Computed values

amorphous HfO₂ on an amorphous InGa₃Zn₂O₈ substrate, O atom (bonded to 2 Ga at 1.81 to 1.88 Å and 1 Zn at 1.93 Å; 3.2 Å from the defect's centre; 5.6 Å into the amorphous InGa3Zn2O8 from the interface) at an O vacancy with added N (charge -1; 6.2 Å into the amorphous InGa3Zn2O8 from the interface) in a stack by DFT-HSE06 (remark: one small model of the interface; includes a wider rearrangement of the stack) -> ground-state intrinsic atomic orbital charge q_IAO of O -0.93 e
the reaction Co(CO)* → Co* + CO* on Co/Si-terminated CoSi(100) precovered with 13.7 Si per nm², 1.17 nm² cell by r²SCAN+rVV10//rev-vdW-DF2 (remark: this method puts whole depositions too far uphill; an adsorbed state may be short-lived; the slab's lower magnetic state isn't used) -> reaction energy at infinite separation of the adsorbed species 1.45 eV
an As dangling bond (backed by one As, one Ga and one In) near the interface of Al2O3 on As-terminated In0.5Ga0.5As(001), 1.4 Å into the In0.5Ga0.5As from interface 2, the lower As-terminated (001) face of In0.5Ga0.5As against Al2O3, total charge 0, reaction: As• + NH3 → As-NH2 + H by DFT-r2SCAN (remark: one path at one site in one model; the bonds that change differ from those named; the released atom ends up bonded, not free; the products have a lower arrangement; not checked against measurements) -> barrier height for the reverse reaction 0.48 eV, reaction energy (negative = exothermic) 0.43 eV
gaseous ZnF(OH), name: fluoro(hydroxo)zinc by ωB97X-D3(BJ) -> ω_1 (harmonic, 6 modes in ascending order) 162 cm^-1, ω_2 (harmonic, 6 modes in ascending order) 170 cm^-1, ω_3 (harmonic, 6 modes in ascending order) 608 cm^-1, ω_4 (harmonic, 6 modes in ascending order) 752 cm^-1, ω_5 (harmonic, 6 modes in ascending order) 790 cm^-1, ω_6 (harmonic, 6 modes in ascending order) 3917 cm^-1
amorphous Al2O3 between Mo(110) electrodes, O atom (bonded to 4 Al at 1.90 to 2.06 Å; 3.7 Å into the amorphous Al2O3 from the electrode's outer plane) in a stack by r²SCAN ΔSCF (remark: atoms' shifts narrowly missed their lab check; one small model of the interface; the stack has a lower, rebuilt form; the shift's zero is unsure by a few tenths of an eV) -> O 1s binding energy shift relative to the average in amorphous Al₂O₃ at 3 to 5.5 Å from the metal 0.26 eV
reaction Ru(CH2CHCHCH2)(CO)3(g) + H2(g) → Ru(s) + 2 C2H4(g) + 3 CO(g) by r²SCAN+rVV10//rev-vdW-DF2 (remark: this method missed its lab check, putting depositions too far uphill) -> ΔE_elec of reaction 2.91 eV, thermodynamic driving force as ΔG of reaction at 200 °C, each gas at 1 bar 0.58 eV, thermodynamic driving force as ΔG of reaction at 300 °C, each gas at 1 bar 0.11 eV, thermodynamic driving force as ΔG of reaction at 400 °C, each gas at 1 bar -0.35 eV
unsupported (011) nanosheet comprising 8 cationic layers of orthorhombic Pca21-HfO₂, P ∥ c, 1 NH₃(ads) per face, 37 Å² cell by LDA on r²SCAN+rVV10 geometries (remark: not checked against measurements; includes the effect of the field from its faces' net charge; it may have no barrier to the lower form; rough, as the bare film leaves this phase; only metastable) -> mean NH₃ uptake energy per molecule, relative to the adsorbate-free film (negative if downhill) -0.789 eV
CH₃* dissociation to CH₂* and H* on the Rh(111) surface at a precoverage of 6.0 CH₃ nm⁻², 1.01 nm² of surface per periodic cell by r²SCAN+rVV10//rev-vdW-DF2 (remark: not checked against measurements; the search may have missed a lower arrangement of the layer; the slab's lower magnetic state isn't used) -> reaction energy at infinite separation of the adsorbed species -0.09 eV
a-In–Ga–Zn–O with cation ratio In:Ga:Zn = 1:4:1, O atom (bonded to 1 In, 1 Ga and 1 Zn; 3.52 Å from the defect) at an O vacancy holding one H (charge -1; as H on metal; the missing O was bonded to 3 Ga; nearest metals Ga at 1.8 Å, Ga at 2.2 Å, Ga at 2.4 Å, Ga at 2.8 Å and Zn at 3.2 Å) by HSE06 on r²SCAN geometries (remark: such values missed their lab check; a learned potential made the glass; it may ionize in a larger cell; metals trap two of the electrons, and in HSE06 such forms are almost never as stable as charge +1) -> nuclear quadrupole coupling constant C_Q of ¹⁷O 5.30 MHz
gaseous WF3Cl, name: chlorotrifluorotungsten by r²SCAN-D4//ωB97X-D3(BJ) (remark: a ground state's spin is unsure) -> ΔE_elec(triplet − singlet) 0.19 eV
RhSn₂ (space group I4/mcm), relaxed using the r2SCAN functional by DFT-HSE06 -> ρλ along the a axis at constant λ 13.4 ×10⁻¹⁶ Ω m², product of bulk resistivity and electron mean free path for current along c, with constant mean free path 19.5 ×10⁻¹⁶ Ω m², ρλ product (constant mean free path, from the direction-averaged conductivity) 14.9 ×10⁻¹⁶ Ω m²
AlH₃⁺ + AlH₃⁻ ion-pair channel in electron collisions with gas-phase [AlH₃]2 by PBE0-D3(BJ)//ωB97X-D3(BJ) (remark: not checked against measurements) -> thermochemical threshold at 0 K 11.27 eV
oxidation of the Si–H bond in Si(OH)₃-H by HO₂⁻ in water, 1 M etchant, +3 explicit H2O, multi-step oxidation by DLPNO-CCSD(T)/CBS//B3LYP-D4 plus ωB97M-V/SMD solvation (remark: this method missed its lab check) -> reactant-complex free energy at 25 °C, referenced to the free reactants -8.7 kJ mol⁻¹, ΔG_TS1 relative to the sum of the isolated reactants (Si–O bond making, T = 25 °C) 17.7 kJ mol⁻¹, relative Gibbs energy of the intermediate adduct (25 °C, separated reactants taken as zero) 2.5 kJ mol⁻¹, G_rel of TS2 (H–O formation + Si–H scission + O–O scission + H transfer, 25 °C, zero at isolated reactants) 40.4 kJ mol⁻¹, free energy of the product complex with respect to the isolated reactants at 25 °C -461.7 kJ mol⁻¹
reduction [SbCl(OH)₅]⁻ + 2 H⁺ + 2 e⁻ → [SbCl(OH)₃]⁻ + 2 H₂O in aqueous solution by ωB97M-V/SMD//B3LYP-D4 with no outer waters (remark: this method missed its lab check; the method's mean absolute error on like measurements is 0.49 V) -> standard reduction potential vs. SHE 0.64 V
gas-phase reaction SiH3I → SiHI + H2 by transition-state theory on PBE0-D3(BJ) with Lindemann falloff (remark: the same calculation in ωB97M-V missed its lab check on main-group rates) -> log10(k/s⁻¹) at 300 °C and 100 Pa N₂ -8.9
gas-phase dissociative electron attachment e⁻ + PhNO2 → C6H4NO2⁻ (SMILES O=[N+]([O-])c1[c]cccc1) + H, parent molecule: nitrobenzene by B2GP-PLYP-D3(BJ)//ωB97X-D3(BJ) (remark: not checked against measurements) -> thermochemical threshold at 0 K 2.86 eV
gas-phase dissociation ZrMeF → ZrF + CH3 by B2GP-PLYP-D3(BJ)//ωB97X-D3(BJ) (remark: not checked against measurements; a ground state's spin is unsure; spin-contaminated) -> bond dissociation energy D_0 2.92 eV
Cu2O(100) with 5.6 bridging OH per nm² (a model of copper's native oxide), reaction C4H12NOSi* + H2 → C4H13NOSi + H* at a full inhibitor layer of bis(dimethylamino)dimethylsilane (bound by SiMe2(NMe2)2 + H* → SiC4H12N* + C2H7N; 1.4 per nm²), 1.43 nm² cell, gas at 10 Pa by transition-state theory on r²SCAN+rVV10 (remark: this method missed its lab check on layers' densities and losses) -> Arrhenius activation energy referenced to the adsorbed state at 250 °C 0.88 eV, log10 of the frequency factor for reaction of the adsorbed molecule in s⁻¹ at 250 °C 10.8, log10[k(250 °C)/s⁻¹] for the adsorbed precursor state reacting 2.3, common logarithm of the rate coefficient for the reverse process (per second) at 250 °C 12.5, log10 of the reactive sticking coefficient at 250 °C -11.1
CH₂CH on the mixed nickel/silicon-terminated NiSi (111) surface by r²SCAN+rVV10//rev-vdW-DF2 (remark: the same calculation in rev-vdW-DF2 missed its lab check) -> formation energy relative to CH₄(g) and H₂(g) 0.84 eV
gas-phase dissociation Nb(NEt2) → Nb + NEt2 by ωB97M-V//ωB97X-D3(BJ) (remark: not checked against measurements) -> bond dissociation energy D_0 3.29 eV
isolated neutral Ti–Pb diatomic system, lowest state found, referenced to the free atoms by scalar-relativistic CCSD(T) (remark: not checked against measurements; lacks spin-orbit coupling, which matters here) -> interaction energy at a separation of 1 Å 192.1 eV, interaction energy at a separation of 1.1 Å 128.5 eV, interaction energy at a separation of 1.2 Å 86.96 eV, interaction energy at a separation of 1.3 Å 59.00 eV, interaction energy at a separation of 1.4 Å 40.08 eV, interaction energy at a separation of 1.5 Å 26.78 eV
reaction CFClBr₂(g) + e⁻ → CFClBr⁻(g) + Br(g) by r²SCAN-D4//ωB97X-D3(BJ) (remark: not checked against measurements) -> thermochemical threshold at 0 K 0.26 eV
gas-phase dissociative electron attachment e⁻ + SiMe(NHMe) → Si(NHMe) + CH3⁻ by PBE0-D3(BJ)//ωB97X-D3(BJ) (remark: not checked against measurements) -> thermochemical threshold at 0 K 3.09 eV
product complex of the gas-phase reaction Al(CH3CH(CH3)O)(CH3)2 + Si(NH2)4 → Al(CH3CH(CH3)O)(CH3)(NH2) + Si(CH3)(NH2)3, singlet; second reactant: a molecular model of an amino group; surface modeled: silicon nitride by PBE0-D3(BJ)//ωB97X-D3(BJ) (remark: not checked against measurements) -> enthalpy change from the free reactants at 298 K -133.7 kJ mol⁻¹
stack of α-In2Se3-type Ga2Se3 (fourfold side up), α-In2Se3-type Ga2Se3 (fourfold side down) and α-In2Se3-type Ga2Se3 (fourfold side down) (bottom to top) in AcBbA BcCaB CaAbC stacking, stacking sequence read from the bottom up, capital letters denote anions by DFT (LDA) (remark: not checked against measurements; rough, as the gap is nearly or fully closed; the LDA lacks long-range dispersion) -> interlayer binding energy per interface 9.81 meV/Å^2
initially clean anatase TiO₂(101) after adsorption of 2.6 HBr/nm², simulation cell with a 1.16 nm² cross-section parallel to the surface by r²SCAN+rVV10 (remark: from a provisional projection) -> mean ICOHP of the intact Ti–O back bonds before modification, for surface Ti bonded to 1 Br of the added atoms -4.78 eV, final-state average ICOHP of the unbroken back bonds to O of surface Ti atoms having 1 added Br neighbors -4.01 eV
Cu (space group Fm3̄m), pair of substitutional fluorine (replacing copper) and interstitial hydrogen atoms, 108-atom host supercell, defects separated by 2.40 Å, no host atom adjacent to both, 5 copper atoms next to the hydrogen by RPBE on rescaled r²SCAN geometries (remark: not checked against measurements) -> binding energy Eb (positive values indicate an attractive interaction) 0.236 eV
gas-phase reaction SbCl2(OEt) → SbCl2 + OEt by a collision-limit estimate on r²SCAN-D4//PBE0-D3(BJ) (remark: not checked against measurements) -> maximum possible log10 k∞ at 200 °C, k∞ in s⁻¹ -11.9, maximum possible log10 k∞ at 300 °C, k∞ in s⁻¹ -6.4, maximum possible log10 k∞ at 400 °C, k∞ in s⁻¹ -2.5
a 4-atom Al cluster on Si(111), with one CH3 on each top Si atom, unreacted with the surface by DFT-PBEsol (remark: the same calculation in r2SCAN+rVV10 missed its lab check) -> energy of the heaped or upright form less the flat-lying form -0.13 eV
bilayer WS₂ (0° twist, sliding from AbA BcB to AbA CaC), compressive normal stress of 8 GPa across the layers, letters run bottom to top, capital letters denote anions by rev-vdW-DF2 (remark: not checked against measurements; sensitive to the choice of valence shells) -> barrier height along the sliding path 59.29 meV per unit cell, energy barrier per unit area for interlayer sliding 6.812 meV/Å^2, ideal interlayer shear strength 1861 MPa
CHOH* → COH* + H* on Pt(111) by rev-vdW-DF2 (remark: this method missed its lab check) -> activation barrier relative to the adsorbed reactant 0.50 eV
Mo(110) with 3.6 I per nm² on its terrace, etch step *MoI + *I → MoI2(g) (the Mo is an adatom, and takes I from the terrace), 1.12 nm² cell by RPBE//r²SCAN+rVV10 (remark: not checked against measurements; other bonds change too; the open-shell product is less sure) -> reaction energy to the separated products 4.40 eV, desorption energy of the product molecule 4.38 eV, energy cost of releasing the gaseous product from its lowest adsorbed form found 4.63 eV